Computed values

| compound | symmetry | system | method | remark | result |
|---|---|---|---|---|---|
| bare W(110) | - | reaction SiH2* → SiH* + H* (further dissociation; following SiH4 → SiH3* + H* and then SiH3* → SiH2* + H*; the grafted Si is bonded to four W of the surface), 1.13 nm² cell | RPBE//r²SCAN+rVV10 | not checked against measurements | reaction energy ΔE -0.36 eV |
| H3O⁺-mediated Si–O bond hydrolysis in Si(OH)F2–OSiH3 (SiO2 cluster model) in aqueous solution | - | 2 further explicit waters, etchant at 1 mol/L, associative path | r²SCAN-D4/SMD//B3LYP-D4 | this method missed its lab check; probably too high, as the hydronium must stay beside the bond | G(INT3, adduct) − G(separated reactants) at 25 °C 68.2 kJ mol⁻¹; Gibbs free energy change at 25 °C on going from the separated reactants to transition state 4 (breaking of the Si-O bond) 69.8 kJ mol⁻¹; G_rel of the product complex (25 °C, reference: infinitely separated reactants) 42.7 kJ mol⁻¹ |
| SiC | P63mc | recoiling Si atom, 4H polytype, on one of the polytype's inequivalent sites, bonded to 4 C, 192-atom cell at 0 K, kicked about 3° off [0001], 3° from pointing at a bonded neighbour, on a line that passes 0.1 Å from the C atom 1.9 Å ahead, one trajectory after a recoil of 61.6 eV | RPBE on r²SCAN geometries | not checked against measurements | trajectory's peak potential energy above that of the defect-free crystal 44.22 eV |
| amorphous oxide of In and Ga in the atomic ratio 2:1 | - | In atom (with a share of the trapped electrons; neighbours O at 2.18, 2.24 and 2.31 Å; nearest metal Ga at 3.09 Å; 2.82 Å from the defect) at interstitial H (charge -1; as a hydroxyl; nearest metals Ga at 2.3 Å, In at 2.4 Å, In at 2.5 Å, In at 2.7 Å and In at 2.8 Å) | r²SCAN | not checked against measurements; a learned potential made the glass; it may ionize in a larger cell; metals trap two of the electrons, and in HSE06 such forms are almost never as stable as charge +1; without the cell's charged background, about 0.2 eV higher per unit of positive charge; with the core hole its sign may differ | initial-state In 1s core-level binding energy shift relative to the In average in the defect-free film 0.20 eV; In 1s binding energy shift in the initial-state approximation, relative to the same atom without the defect -0.39 eV |
| InSb (F-43m) with Sn replacing 1.56% of the In atoms (2.3×10²⁰ cm⁻³) | - | periodic array of neutral dopants, at the undoped r2SCAN+rVV10 lattice, no spin-orbit coupling | r²SCAN | not checked against measurements; the sampled k-points may miss some valleys | E_F − E_CBM of the pure host at equal electron concentration with a homogeneous compensating background charge 0.841 eV |
| fluorinated monoclinic HfO2(-111) with a surface F density of 18.3 × 10¹⁴ cm⁻² | - | surface F atom (bonded to Hf; 0.5 Å below the adsorbate-free surface's top heavy atom) beside intact adsorbed HNMe2, coverage 0.76 per nm² | HSE06 ΔSCF on r²SCAN+rVV10 geometries | its lab check passed, but had no case like this; the surface is metastable, as it has a lower form; a bond of the surface opens | F 1s BE (vs. E_vac of the adsorbate-free surface, one-point calibration to experiment) 691.15 eV |
| CdMg3Te4 | P-43m | Nb_Cd, an ordered alloy, with the pure elements as reservoirs | HSE06 | a hybrid suits this metal reservoir poorly; not checked against measurements | E_form (E_F at midgap) 1.88 eV; energetically most favorable charge state, Fermi level halfway between VBM and CBM 1 e; defect formation energy at the valence band maximum (q = +2) 0.30 eV; defect formation energy at the valence band maximum (q = +1) 0.50 eV; defect formation energy at the valence band maximum (q = 0) 2.35 eV |
| NbSi2 | P6_222 | cobalt diffusion via vacancies, on Nb's site, paired with a vacancy of Nb | optB86b-vdW on r²SCAN geometries | not checked against measurements | solute–vacancy binding energy (positive = attractive) 0.26 eV |